{"formula": "La8Ir3PTe3", "sg": "R-3m", "xc": "r²SCAN+rVV10", "ΔHf [eV atom⁻¹]": -1.25}
{"formula": "Au2 Ir1 Ti2", "sg": "Cmmm, orthorhombic", "xc": "r2SCAN meta-GGA", "ΔHf [eV atom⁻¹]": -0.58}
{"formula": "Cl6 Na1 Po1 Rb1", "sg": "P312, trigonal", "xc": "r²SCAN+rVV10", "ΔHf [eV atom⁻¹]": -1.54}
{"formula": "Bi2 Ca2 S1 Sr2", "sg": "I4/mmm, tetragonal", "xc": "r²SCAN+rVV10", "ΔHf [eV atom⁻¹]": -1.50}
{"formula": "In1 La2 P3 Pd4", "sg": "P4̄m2, tetragonal", "xc": "r2SCAN meta-GGA", "ΔHf [eV atom⁻¹]": -0.99}
{"formula": "Ir5 Y1 Zr4", "sg": "P4/mmm, tetragonal", "xc": "r2SCAN meta-GGA", "ΔHf [eV atom⁻¹]": -0.88}
{"formula": "Al1 Sr3", "sg": "Cmcm, orthorhombic", "xc": "r2SCAN meta-GGA", "ΔHf [eV atom⁻¹]": -0.08}
{"formula": "Ag1 Br3 Rb4", "sg": "Cmmm, orthorhombic", "xc": "r²SCAN+rVV10", "ΔHf [eV atom⁻¹]": -1.41}
{"formula": "In1 Pt5 Sc6", "sg": "Cmmm, orthorhombic", "xc": "r2SCAN meta-GGA", "ΔHf [eV atom⁻¹]": -1.16}
{"formula": "Mg6 Sc1 Y1", "sg": "P6̄m2, hexagonal", "xc": "r2SCAN meta-GGA", "ΔHf [eV atom⁻¹]": -0.05}
{"formula": "C₁₀H₁₀LiNO₃", "sg": "C2, monoclinic", "xc": "r²SCAN+rVV10", "ΔHf [eV atom⁻¹]": -0.39}
{"formula": "Rb3 Te2 Tl1", "sg": "Ibam, orthorhombic", "xc": "r²SCAN+rVV10", "ΔHf [eV atom⁻¹]": -0.96}
{"formula": "Nb4 Ru1 S8", "sg": "P6₃/mmc, hexagonal", "xc": "r2SCAN meta-GGA", "ΔHf [eV atom⁻¹]": -1.22}
{"formula": "Co1 Mg1 O6 Y2", "sg": "P2₁/c, monoclinic", "xc": "r²SCAN+U", "ΔHf [eV atom⁻¹]": -2.90}
{"formula": "Fe1 Ga2 Ni1 Pt4", "sg": "P4/mmm, tetragonal", "xc": "r2SCAN meta-GGA", "ΔHf [eV atom⁻¹]": -0.44}
{"formula": "P1 Sc3 Te2", "sg": "C2/m, monoclinic", "xc": "r2SCAN meta-GGA", "ΔHf [eV atom⁻¹]": -1.49}